{"compound": "tetragonal Li2PdSi2", "space_group": "I41/amd", "method": "r²SCAN with the coupling to phonons", "linear specific heat coefficient at the r2SCAN level [mJ/(mol K²)]": 5.08}